Computed values

r2SCAN gives SnP4O12 (space group C2/c) an electron effective mass m* of 0.86 m0.

r2SCAN+rVV10 gives monoclinic As2 Cs2 Li3 Na1 (space group Pm, #6) an electron effective mass m* of 0.25 m0.

r2SCAN predicts that triclinic Na1 P2 S6 Y1 (space group P-1, #2) has an electron effective mass m* of 1.20 m0.

r2SCAN+rVV10 predicts that monoclinic C4H7I2NS2 (space group Cc, #9) has an electron effective mass m* of 13.00 m0.

r2SCAN gives sodalite-type Mg4P6N12S an electron effective mass m* of 0.50 m0.

r2SCAN predicts that triclinic B2 Mg2 O5 (space group P1, #1) has an electron effective mass m* of 0.49 m0.

r2SCAN predicts that CaZn(AsO4)F (space group C2/c) has an electron effective mass m* of 0.43 m0.

r2SCAN+rVV10 gives Na3Cr2TiTe6 (space group C2/m) an electron effective mass m* of 1.40 m0.

r2SCAN gives monoclinic Ga1 Li4 O6 Os1 (space group C2, #5) an electron effective mass m* of 6.20 m0.

r2SCAN predicts that Ca3TeO4Br2 (space group Amm2) has an electron effective mass m* of 0.92 m0.

r2SCAN+rVV10 gives triclinic C10H11NO2S (space group P-1, #2) an electron effective mass m* of 14.00 m0.

r2SCAN gives monoclinic Be2 Cd1 F6 (space group C2/c, #15) an electron effective mass m* of 0.75 m0.

r2SCAN+rVV10 gives monoclinic C7H8KNO3 (space group P21/c, #14) an electron effective mass m* of 31.00 m0.

r2SCAN+U gives orthorhombic Fe1 Ga1 Mn1 O4 (space group Imma, #74) an electron effective mass m* of 2.60 m0.

r2SCAN gives orthorhombic Cm2WN4 (space group Fddd, #70) an electron effective mass m* of 0.40 m0.

r2SCAN+rVV10 gives In2Te2S (space group C2/m) an electron effective mass m* of 0.40 m0.

r2SCAN+rVV10 predicts that orthorhombic Ba2 Se4 Si1 (space group Pnma, #62) has an electron effective mass m* of 0.57 m0.

r2SCAN+rVV10 gives Rb3Y2NpTe6 (space group C2/m) an electron effective mass m* of 0.52 m0.

r2SCAN+U predicts that orthorhombic Co1 O7 Sr3 Ta1 (space group Aea2, #41) has an electron effective mass m* of 0.58 m0.

r2SCAN+rVV10 gives orthorhombic Cu1 K2 Sb1 (space group Cmcm, #63) an electron effective mass m* of 0.44 m0.

r2SCAN+U+rVV10 gives beta-TiCl3 (space group P63/mcm, #193) an electron effective mass m* of 9.00 m0.

r2SCAN+rVV10 gives C10H10N2O2S (space group Cc) an electron effective mass m* of 3.60 m0.

r2SCAN gives triclinic F8 Hg2 Os1 (space group P-1, #2) an electron effective mass m* of 1.00 m0.

r2SCAN gives CeHO (space group R-3m) an electron effective mass m* of 4.20 m0.

r2SCAN gives Han blue (BaCuSi4O10) an electron effective mass m* of 47.00 m0.

r2SCAN gives orthorhombic Al1 O4 Ta1 (space group Pnc2, #30) an electron effective mass m* of 4.30 m0.

r2SCAN+rVV10 gives Cs2PbCd2Se4 (space group C2/m) an electron effective mass m* of 0.48 m0.

r2SCAN predicts that Cs2BeO2 (space group P21/c) has an electron effective mass m* of 0.43 m0.

r2SCAN predicts that hexagonal Na6 P4 W1 (space group P63mc, #186) has an electron effective mass m* of 2.20 m0.

r2SCAN+U predicts that monoclinic H1 O7 P2 V1 (space group P21, #4) has an electron effective mass m* of 27.00 m0.

r2SCAN+U gives CoGaAlO4 (space group P4122) an electron effective mass m* of 0.37 m0.

r2SCAN gives trigonal Mg1 N6 Re2 Sr3 (space group P-3m1, #164) an electron effective mass m* of 0.92 m0.